Simulation summary

compound & space group & method & imaginary part of the interband dielectric function at 3 eV & imaginary part of the interband dielectric function at 5 eV \\
\hline
La3InGe2 & Immm & r²SCAN & 12 & 8.4 \\
cubic TaNbMoMn & F$\bar{4}$3m & r²SCAN & 26 & 15 \\